Pd3Zn2Al in Cmmm, No. 65 was studied in DFT (LDA), where its density of states within about 0.2 eV of the Fermi energy equals 0.384 states/eV per atom. AlRh2NiC in P4/mmm, No. 123 was studied in HISS, where its density of states within about 0.2 eV of the Fermi energy equals 0.217 states/eV per atom, its VRH shear modulus G equals 82.72 GPa, its VRH-averaged elastic modulus E equals 224.1 GPa, its elastic constant C11 equals 488.7 GPa, its elastic constant C12 equals 182.9 GPa and its elastic constant C13 equals 147.2 GPa. Within DFT-PBEsol, Y2RuFeZn in Imm2, No. 44 is found to have a density of states within about 0.2 eV of the Fermi energy of 0.783 states/eV per atom, a spin polarization ratio near the Fermi energy of -19.36 %, a VRH shear modulus G of 38.91 GPa, a VRH-averaged elastic modulus E of 103.2 GPa, a maximum local spin moment of 1.653 μB and an isotropic Poisson ratio (VRH) of 0.326. Within r2SCAN+SOC, LuYRu2Si2 in P4mm, No. 99 is found to have a density of states within about 0.2 eV of the Fermi energy of 0.543 states/eV per atom. Zr2As in I4/mmm, No. 139 (-2% uniaxial strain along [001]) was studied in PBEsol+SOC, where its density of states within about 0.2 eV of the Fermi energy equals 0.623 states/eV per atom. Within rev-vdW-DF2, TaAu2Al in P63/mmc, No. 194 is found to have a density of states within about 0.2 eV of the Fermi energy of 0.497 states/eV per atom. CuInSn in P42/mmc, No. 131 was studied in DFT-r2SCAN, where its density of states within about 0.2 eV of the Fermi energy equals 0.311 states/eV per atom, its direction-averaged Drude plasma frequency equals 7.523 eV, its in-plane Drude plasma frequency equals 7.632 eV, its bare c-axis plasma frequency ωp,c equals 7.300 eV, its product of resistivity and electron mean free path, averaged over directions equals 10.55 10⁻¹⁶ Ω m² and its ρ0λ within the basal plane equals 10.29 10⁻¹⁶ Ω m². Within rev-vdW-DF2, 3R-TaSe2 is found to have a density of states within about 0.2 eV of the Fermi energy of 0.818 states/eV per atom and an average vF of 2.618 10⁵ m/s. Within DFT-HSE06, osbornite (TiN) (+2.4% biaxial strain in the (111) plane) is found to have a density of states within about 0.2 eV of the Fermi energy of 0.334 states/eV per atom, an average vF of 8.828 10⁵ m/s, a total energy per atom referenced to zero strain of 20.58 meV per atom and an average in-plane stress (tensile positive) of 14.14 GPa. ScPd2Cu in P4/mmm was studied in DFT-PBEsol, where its density of states within about 0.2 eV of the Fermi energy equals 0.376 states/eV per atom, its average vF equals 2.553 10⁵ m/s, its VRH shear modulus G equals 63.96 GPa, its VRH-averaged elastic modulus E equals 169.0 GPa, its elastic constant C11 equals 223.1 GPa and its elastic constant C12 equals 125.2 GPa. Within DFT-PBEsol, MnFe2Pt in I4/mmm, No. 139 (on the lattice of MnFe2Ni) (remark: doubtful) is found to have a density of states within about 0.2 eV of the Fermi energy of 1.271 states/eV per atom, an average vF of 2.661 10⁵ m/s, a spin polarization ratio near the Fermi energy of -3.12 % and a maximum local spin moment of 1.965 μB. Within HSE12s, ZrNi2Si2 in I4/mmm, No. 139 (-0.75% biaxial strain in the (110) plane) is found to have a density of states within about 0.2 eV of the Fermi energy of 0.332 states/eV per atom, a total energy per atom referenced to zero strain of 1.560 meV per atom and an average in-plane stress (tensile positive) of -2.485 GPa.